Formula; Theory; Remark; n-type barrier height [eV]; p-type barrier height [eV]
Ta5N6 (0001) [P63/mcm] on SrS2 (001) [I4/mcm]; r2SCAN+rVV10 with HSE06 band edges; this method failed a lab check: a barrier's change between two metals on one substrate; 1.77; 0.608